DFT results

compound  space group  case  theory  result
Mg2C  No. 225  -1.5% (001) biaxial strain  BLYP  lowest zone-center optical phonon frequency (negative if imaginary) 356.0 cm^-1; one-third of the trace of the high-frequency dielectric tensor 8.243; orientationally averaged refractive index in the long-wavelength limit 2.871; birefringence (ne − no) 0.005
Sr2MgSb2  No. 36  uniaxial strain ∥ [001]: -0.8%  DFT-PBEsol  lowest zone-center optical phonon frequency (negative if imaginary) 59.22 cm^-1
BaTa2O6  No. 162  +3% (11-20) biaxial strain  DFT-r2SCAN  cell volume per atom 16.2 Å^3/atom
rhombohedral KNbO3  -  uniaxial strain ∥ [1-100]: -0.75%  DFT-PBEsol  calculated band gap 1.98 eV
YSc2In3S6  No. 12  -  DFT-PBEsol  cell volume per atom 22.5 Å^3/atom
HfTaNbC2  No. 5  -  mBEEF  cell volume per atom 13.5 Å^3/atom
Li2PbGeS3Se  No. 8  +1% (010) biaxial strain  HISS  calculated direct gap Eg,dir 3.317 eV
VMo2S5Se  No. 156  at the lattice parameters of WMo2S5Se  vdW-DF2  density of states within about 0.2 eV of the Fermi energy 0.211 states/eV per atom; degree of spin polarisation around EF -68.46 %; maximum local spin moment 0.910 Bohr magnetons
LaZr2Ni  P4/mmm  -  DFT-PBEsol  E_f -0.08 eV per atom
SnBiO2I  No. 107  -  r2SCAN+rVV10  cell volume per atom 21.9 Å^3/atom
Al2SiTe  I-42d  +1.5% shear strain between [001] and [100]  DFT-HSE06  lowest zone-center optical phonon frequency (negative if imaginary) 80.08 cm^-1
MgNbGa2  P4/mmm  -  DFT-HSE06  density of states within about 0.2 eV of the Fermi energy 0.345 states/eV per atom; Fermi-surface average of vF 7.628 10⁵ m/s